DFT results

HfFeRuGa (space group I-4m2, tetragonal)
functional: DFT-r2SCAN
states at Fermi level with spin-orbit coupling: 0.18 per eV per atom